Calculated properties

compound, space group, theory, result
SrNb₂O₃(PO₄)₂, #167, DFT-HSE06, magnetic moment 0.00 μB/atom
La₂Pd₄GaGe₃, #115, DFT-r2SCAN, bulk modulus 116 GPa